Simulation summary

(110) face of GaAs with no preadsorbed species, etch step *GaF + F2(g) → *GaF-F + F (on 1 As), where F is shared with Ga (F2 splitting its F-F bond; once the site has reacted with 1 F2), 1.35 nm² surface cell by HSE06-D3(BJ)//r2SCAN+rVV10 (remark: not checked against measurements) => adsorption energy ΔE_ads of the unreacted species (more negative = more strongly bound) -0.06 eV, reaction energy ΔE_r (product relative to isolated reactants) -5.20 eV
β-Si3N4(0001) with 6.0 NH2 and 6.0 NH per nm², reaction N-InMe2* + N2H4 → N-InMe(NHNH2)* + CH4 (co-reactant's ligand exchange; following N-H* + InMe3 → N-InMe2* + CH4; the grafted In is bonded to one N and two NH2 of the surface), 1.50 nm² cell by RPBE//r2SCAN+rVV10 (remark: not checked against measurements; includes a rearrangement of the surface; other bonds change too) => binding energy of the reactant to the surface (negative if bound) -0.61 eV
α-cristobalite SiO2(101) terminated by 4.9 non-geminal single silanol groups per nm², reaction O-AlEt2* + OH → O-AlEt(OH)* + Et (ligand's substitution by a radical; following O-H* + AlEt3 → O-AlEt2* + C2H6; the grafted Al is bonded to one O and one OH of the surface), 1.63 nm² surface cell by RPBE//r2SCAN+rVV10 (remark: not checked against measurements; the surface has already gained unpaired spins) => E_ads of the unreacted molecule (negative = bound) -2.63 eV
H-terminated Ge(111) (one H per surface Ge atom), etch step Cl2(g) → Cl (on a further Ge) + Cl (on the site's neighbour Ge), with the surface's Ge-Ge and Ge-Ge parted, and Ge-H formed (the first reaction of Cl2 near the Ge-Ge back bond of (*Ge)3GeH), 1.25 nm² surface cell by r2SCAN+rVV10 (remark: not checked against measurements) => adsorption energy ΔE_ads of the unreacted species (more negative = more strongly bound) -0.29 eV, reaction energy ΔE_r (product relative to isolated reactants) -1.02 eV